DFT results

With r²SCAN+U+rVV10, we obtain for CuAgCsCl4 (space group P2_1/m, no. 11) a number of electrons in occupied 3p states per Cl atom of 5.6 and an occupied Cl 3p band center relative to the valence band maximum of -2.33 eV.

Calculations on Fe6Zn2C (space group P4/mmm) with r2SCAN yield an imaginary part of the interband dielectric function at 0.5 eV of 82, an imaginary part of the interband dielectric function at 0.75 eV of 41, an imaginary part of the interband dielectric function at 1 eV of 27, an imaginary part of the interband dielectric function at 1.25 eV of 26, an imaginary part of the interband dielectric function at 1.5 eV of 32 and an imaginary part of the interband dielectric function at 2 eV of 18.

With r2SCAN, we obtain for SnGa10Zn2 (space group Fmmm, no. 69) a ratio of absorption cross-section to particle volume for a small sphere suspended in water at wavelengths of 400 to 700 nm of 2.9 μm²/μm³ and a ratio of absorption cross-section to particle volume for a small sphere suspended in water at wavelengths of 700 to 1350 nm of 0.79 μm²/μm³.

With r²SCAN+rVV10, we obtain for CaPb2SnCl8 (space group P2/m) a computed lowest direct energy gap with spin–orbit effects of 2.96 eV.

Calculations on AuPbAsO4 (space group P2/c, no. 13) with r2SCAN yield a shortest As–O bond length of 1.69 Å, a shortest Au–O bond length of 2.04 Å and a shortest Pb–O bond length of 2.38 Å.

Calculations on YNiF5 (space group C2/c) with r²SCAN+U yield an electron mass parallel to the b-axis of 5.0 m_0.

Calculations on B33 NiHf (space group Cmcm, no. 63) with r2SCAN yield a bulk resistivity times mean free path along the axis where the product is largest of 17.6 ×10⁻¹⁶ Ω m².

Calculations on Ru2NiCeB2 (space group Cmmm, no. 65) with r2SCAN yield a CIE L* of 79, an a* of 1, a b* value of 0.00 and a CIELAB chroma of 1.

Calculations on AgScGeS3 (space group Cmcm) with r2SCAN yield an EFG Vzz (Ag) of -16.9 ×10²¹ V/m², a η of the EFG at Ag of 0.07, an EFG Vzz (Sc) of 3.80 ×10²¹ V/m², a η of the EFG at Sc of 0.10, a magnitude of CQ(Sc) of 20.2 MHz and a highest pure quadrupole resonance frequency of scandium of 4.33 MHz.

Calculations on RhPdF6 (space group P2_1/c, no. 14) with HSE06 yield a computed band gap of 1.68 eV.

With HSE06, we obtain for manganese chromate (space group P2/c, no. 13) a computed smallest direct gap of 1.53 eV.

With r²SCAN+rVV10 shifted to the HSE06 gap, we obtain for C13H19N5O3 (space group P-1, no. 2) a zero-frequency electronic refractive index of 1.66, a high-frequency dielectric constant of 2.75, an index of refraction at 589 nm of 1.68, a long-wavelength birefringence of 0.260, a birefringence at 589 nm of 0.285 and a Vd of 35.